[DFT (r2SCAN)] ordered Hf0.25Ti0.75O2 in C2/m, +3.6% shear strain between [001] and [010] (remark: doubtful): me* = 0.99 m0
[PBE+D4] Sb2S3, 2D sheet, +1.6% uniaxial strain along a shortest lattice vector, other dimensions held: ionization potential (IP) = 5.78 eV